Calculated properties

MnSbTi [P4/nmm]; r2SCAN; DOS near EF (about ±0.2 eV) 0.491 states/eV per atom
RhV₁₅ [Pm-3m], Rh_V (q = 0) defect (site 2 of 4), 32-site supercell; HSE06; DOS near EF (about ±0.4 eV) 0.985 states/eV per atom